Computed values

hafnium zirconate in Pc, monoclinic, missing O atom adjacent to Y incorporated on the Hf sublattice, polar orthorhombic phase, Hf and Zr in alternate (001) planes, charge -1, on the O site with 2 Hf at 2.12 to 2.24 Å and 2 Zr at 2.15 to 2.26 Å by DFT (r2SCAN) (remark: such values missed their lab check) -> initial-state O 1s BE shift vs. pristine bulk (one atom, 3.2 Å from defect center) -0.13 eV, initial-state O 1s ΔBE referenced to the defect-free host (1 atom, distance to defect center 3.3 Å, algebraic minimum over 2 nonequivalent sites at that distance) -0.35 eV, initial-state O 1s core-level shift (CLS, binding-energy scale) from pristine bulk for one atom in the shell 3.3 Å from the defect center, higher in value of the shell's 2 site classes -0.03 eV, mean initial-state O 1s binding energy shift of 2 atoms at 3.4 Å from the defect centre, relative to the pristine crystal -0.04 eV
monoclinic ZrO2 in P21/c, Ti on Zr's site next to interstitial O, charge -2 by DFT (r2SCAN) (remark: such values missed their lab check) -> initial-state O 1s BE shift vs. pristine bulk (one atom, 1.4 Å from defect center) -0.45 eV, initial-state O 1s BE shift vs. pristine bulk (one atom, 1.7 Å from defect center) -1.13 eV, initial-state O 1s BE shift vs. pristine bulk (one atom, 2.0 Å from defect center) -0.28 eV, initial-state O 1s BE shift vs. pristine bulk (one atom, 2.1 Å from defect center) -0.02 eV, initial-state O 1s BE shift vs. pristine bulk (one atom, 2.3 Å from defect center) -0.62 eV, initial-state O 1s BE shift vs. pristine bulk (one atom, 2.9 Å from defect center) -0.51 eV
rhombohedral LaAlO3 in R-3c, F on O's site next to interstitial H, charge 0 by DFT (r2SCAN) (remark: such values missed their lab check) -> initial-state O 1s core-level shift (CLS, binding-energy scale) from pristine bulk for one atom in the shell 2.9 Å from the defect center, higher in value of the shell's 2 site classes 0.00 eV, initial-state O 1s BE shift vs. pristine bulk (one atom, 3.2 Å from defect center) -0.30 eV, initial-state O 1s BE shift vs. pristine bulk (one atom, 5.3 Å from defect center) -0.19 eV
α-quartz silicon dioxide, Na in an interstitial position adjacent to Mg incorporated on the Si sublattice, charge -1 by DFT (r2SCAN) (remark: such values missed their lab check) -> initial-state O 1s BE shift vs. pristine bulk (one atom, 1.6 Å from defect center) -2.90 eV, initial-state O 1s BE shift vs. pristine bulk (one atom, 1.7 Å from defect center) -2.90 eV, initial-state O 1s BE shift vs. pristine bulk (one atom, 1.9 Å from defect center) -3.01 eV, initial-state Si 2p BE shift vs. pristine bulk (one atom, 2.8 Å from defect center) -1.57 eV, initial-state O 1s BE shift vs. pristine bulk (one atom, 2.9 Å from defect center) -0.73 eV, initial-state Si 2p BE shift vs. pristine bulk (one atom, 2.9 Å from defect center) -1.65 eV
monoclinic hafnium dioxide in P21/c, monoclinic, H in an interstitial position adjacent to Ba incorporated on the Hf sublattice, charge -1 by DFT (r2SCAN) (remark: such values missed their lab check) -> initial-state O 1s BE shift vs. pristine bulk (one atom, 3.3 Å from defect center) -0.20 eV, initial-state O 1s BE shift vs. pristine bulk (one atom, 3.5 Å from defect center) -0.61 eV, initial-state O 1s BE shift vs. pristine bulk (one atom, 3.7 Å from defect center) -0.70 eV, initial-state O 1s BE shift vs. pristine bulk (one atom, 3.8 Å from defect center) -0.24 eV, initial-state O 1s BE shift vs. pristine bulk (one atom, 4.3 Å from defect center) -0.56 eV
zircon (ZrSiO4), H in an interstitial position adjacent to Y incorporated on the Zr sublattice, charge 0 by DFT (r2SCAN) (remark: such values missed their lab check) -> initial-state O 1s BE shift vs. pristine bulk (one atom, 1.2 Å from defect center) 1.81 eV, initial-state O 1s BE shift vs. pristine bulk (one atom, 1.8 Å from defect center) -0.38 eV, initial-state O 1s BE shift vs. pristine bulk (one atom, 2.2 Å from defect center) -0.33 eV, initial-state O 1s BE shift vs. pristine bulk (one atom, 2.3 Å from defect center) -0.07 eV, initial-state Si 2p BE shift vs. pristine bulk (one atom, 2.3 Å from defect center) 0.41 eV, initial-state Si 2p BE shift vs. pristine bulk (one atom, 2.8 Å from defect center) -0.08 eV
beta-gallia, Ca incorporated on the Ga sublattice adjacent to Al incorporated on the Ga sublattice, charge -1, on the Ga site with 6 O at 1.94 to 2.07 Å by DFT (r2SCAN) (remark: such values missed their lab check) -> initial-state O 1s BE shift vs. pristine bulk (one atom, 3.2 Å from defect center) -0.53 eV, initial-state O 1s BE shift vs. pristine bulk (one atom, 3.3 Å from defect center) -0.39 eV, initial-state O 1s ΔBE referenced to the defect-free host (1 atom, distance to defect center 3.6 Å, algebraic minimum over 2 nonequivalent sites at that distance) -1.10 eV, initial-state O 1s core-level shift (CLS, binding-energy scale) from pristine bulk for one atom in the shell 3.6 Å from the defect center, higher in value of the shell's 2 site classes -0.80 eV
alpha-aluminium oxide, La incorporated on the Al sublattice adjacent to Ga incorporated on the Al sublattice, charge 0 by DFT (r2SCAN) (remark: such values missed their lab check) -> initial-state O 1s BE shift vs. pristine bulk (one atom, 1.1 Å from defect center) -0.19 eV, initial-state O 1s BE shift vs. pristine bulk (one atom, 2.0 Å from defect center) -0.37 eV, initial-state O 1s BE shift vs. pristine bulk (one atom, 2.1 Å from defect center) -0.42 eV, initial-state O 1s BE shift vs. pristine bulk (one atom, 2.4 Å from defect center) 0.19 eV, initial-state O 1s BE shift vs. pristine bulk (one atom, 2.8 Å from defect center) -0.13 eV, initial-state O 1s BE shift vs. pristine bulk (one atom, 2.9 Å from defect center) -0.47 eV